Calculated properties

At the EAM (force field) level, Ti<sub>6</sub>Co<sub>4</sub>CuAg (I4/mmm) (remark: doubtful: it relaxed to a cell whose proportions differ from the given one's by over 8%) shows a shear modulus (Hill average) of 37.63 GPa, a Young's modulus (Hill average) of 102.2 GPa, a highest zone-centre vibration of the computed cell of 312.8 cm⁻¹, an energy of mixing from Ti3Co2Cu and Ti3Co2Ag in the P4/mmm structure of 15.83 meV/atom, a Poisson's ratio (Hill average) of 0.358 and a longitudinal speed of sound in a polycrystal of 5.141 km/s.

According to MACE-MPA-0 (machine-learned potential), La<sub>4</sub>SnSe<sub>3</sub> (I4/mmm) has a shear modulus (Hill average) of 32.30 GPa, a Young's modulus (Hill average) of 82.26 GPa, an elastic constant C11 of 142.8 GPa, an elastic constant C12 of 18.43 GPa, an elastic constant C13 of 18.56 GPa and an elastic constant C33 of 147.8 GPa.

At the PET-OMAD-S+D3(BJ) (machine-learned potential) level, MgCdZn<sub>2</sub>S<sub>4</sub> (I-42m) shows a shear modulus (Hill average) of 22.71 GPa, a Young's modulus (Hill average) of 61.56 GPa, an elastic constant C11 of 86.47 GPa, an elastic constant C12 of 61.90 GPa, an elastic constant C13 of 62.11 GPa and an elastic constant C33 of 93.80 GPa.

At the SevenNet-0+D3(BJ) (machine-learned potential) level, Cs3Rb2AgSb2 (R-3m) shows a shear modulus (Hill average) of 6.87 GPa, a Young's modulus (Hill average) of 17.90 GPa, an elastic constant C11 of 25.38 GPa, an elastic constant C12 of 10.94 GPa, an elastic constant C13 of 7.80 GPa and an elastic constant C33 of 32.11 GPa.

According to PET-OMat-S (machine-learned potential), C<sub>9</sub>Si (R3m) has a shear modulus (Hill average) of 326.9 GPa, a Young's modulus (Hill average) of 744.9 GPa, an elastic constant C11 of 746.6 GPa, an elastic constant C12 of 88.93 GPa, an elastic constant C13 of 135.4 GPa and an elastic constant C33 of 905.7 GPa.

According to Stillinger-Weber (force field), Cd<sub>2</sub>Zn<sub>2</sub>SSe<sub>3</sub> (P3m1) has a shear modulus (Hill average) of 33.60 GPa, a Young's modulus (Hill average) of 85.78 GPa, an elastic constant C11 of 115.7 GPa, an elastic constant C12 of 42.87 GPa, an elastic constant C13 of 37.01 GPa and an elastic constant C33 of 110.8 GPa.

According to SevenNet-l3i5 (machine-learned potential), Ta<sub>2</sub>Ru<sub>3</sub>Al (P4/mmm) has a shear modulus (Hill average) of 30.74 GPa, a Young's modulus (Hill average) of 88.62 GPa, an elastic constant C11 of 267.8 GPa, an elastic constant C12 of 228.2 GPa, an elastic constant C13 of 237.4 GPa and an elastic constant C33 of 382.9 GPa.

According to MACE-MPA-0 (machine-learned potential), FeRu<sub>2</sub>In (R-3m) has a shear modulus (Hill average) of 75.70 GPa, a Young's modulus (Hill average) of 200.0 GPa, a highest zone-centre vibration of the computed cell of 220.2 cm⁻¹, a Poisson's ratio (Hill average) of 0.321, a longitudinal speed of sound in a polycrystal of 5.308 km/s and a transverse speed of sound in a polycrystal of 2.726 km/s.

According to SevenNet-l3i5 (machine-learned potential), KRbAg<sub>2</sub>ZrTe<sub>4</sub> (P2) has a shear modulus (Hill average) of 4.72 GPa, a Young's modulus (Hill average) of 12.85 GPa, a Poisson's ratio (Hill average) of 0.361, a longitudinal speed of sound in a polycrystal of 2.126 km/s, a transverse speed of sound in a polycrystal of 0.992 km/s and an elastic Debye temperature of 100.5 K.

At the PET-MAD-S 1.6 (machine-learned potential) level, CsKLuInCl<sub>6</sub> (R3) shows a shear modulus (Hill average) of 5.51 GPa, a Young's modulus (Hill average) of 14.80 GPa, an elastic constant C11 of 27.80 GPa, an elastic constant C12 of 14.46 GPa, an elastic constant C13 of 10.89 GPa and an elastic constant C33 of 18.45 GPa.

According to PET-OMat-S (machine-learned potential), Ru3AlNi2 (P3m1) has a shear modulus (Hill average) of 112.6 GPa, a Young's modulus (Hill average) of 289.5 GPa, an elastic constant C11 of 375.3 GPa, an elastic constant C12 of 140.7 GPa, an elastic constant C13 of 145.1 GPa and an elastic constant C33 of 418.7 GPa.

According to PET-MAD-S 1.6 (machine-learned potential), Ta<sub>3</sub>MoW<sub>4</sub> (Cmmm) has a shear modulus (Hill average) of 74.74 GPa, a Young's modulus (Hill average) of 198.5 GPa, a Poisson's ratio (Hill average) of 0.328, a longitudinal speed of sound in a polycrystal of 4.119 km/s, a transverse speed of sound in a polycrystal of 2.084 km/s and an elastic Debye temperature of 272.8 K.